Formula & Space group & Theory & B/G ratio & Longitudinal elastic wave velocity (vl) [km/s] & Transverse acoustic velocity [km/s] & Debye-averaged speed of sound [km/s] & Debye temp. [K] & Theoretical minimum κL [W/(m K)] & lab value \\
\hline
alpha-bismuth(III) oxide & P2₁/c, No. 14 & r²SCAN & 1.79 & 3.20 & 1.81 & 2.01 & 235 & 0.58 & Debye temperature 316 K (α) \\